DFT results

Be12Ta in I4/mmm by DFT (PBEsol) => density of states within about 0.4 eV of the Fermi energy 0.191 states/eV per atom